## monoclinic Ba2Ca4Se5S [C2]
SOGGA results
theoretical band gap: 1.77 eV

## TiZn2Sb [I-4m2]
PBEsol+SOC results
theoretical band gap: 0.00 eV

## tetragonal PoAlGaTe4 [I-4]
PBEsol results
theoretical band gap: 1.18 eV

## rhombohedral Al3B2P3N2 [R3m]
HSE06 results
theoretical band gap: 0.00 eV

## orthorhombic WCoCu [Imm2], at the lattice parameters of WCoPt
PBEsol results
theoretical band gap: 0.00 eV

## tetragonal Lu2Zn2AsSbO2 [P4mm]
r2SCAN0 results
theoretical band gap: 1.83 eV

## orthorhombic Y2Fe4Si3Ge [Amm2], (001) biaxial strain, ε = -1.2%
PBEsol results
theoretical band gap: 0.00 eV

## WIr2Cu [I4/mmm]
vdW-DF3-opt1 results
theoretical band gap: 0.00 eV

## monoclinic HgZn2CdSSe3 [Cm], (001) biaxial strain, ε = -1.5%
PBEsol results
theoretical band gap: 0.29 eV

## orthorhombic AlBN2 [Pmn2_1], (001) biaxial strain, ε = -1.5%
DD-PBE0 results
theoretical band gap: 6.11 eV

## rhombohedral Li2CdSnBr6 [R3], (10-10) biaxial strain, ε = +1.5%
HSE06 results
theoretical band gap: 3.24 eV

## D019 Fe3Ga, [0001] axis strained by +1.6%, remaining dimensions unchanged
HSE06 results
theoretical band gap: 0.00 eV

## 1T-TiS2 [P-3m1]
HSE06+D3(BJ) results
theoretical band gap: 0.39 eV
measured: optical gap = 0.7 eV (C6, 298 K, Ti1+xS2, x near 0)

## rhombohedral Ba4MgTe5 [R-3m]
DSH results
theoretical band gap: 2.53 eV

## tetragonal CoAu3 [P4/mmm]
PBEsol+DMFT results
remark: not the ground state
theoretical band gap: 0.00 eV

## rhombohedral P4Se3 [R-3m]
HSE06 results
theoretical band gap: 0.00 eV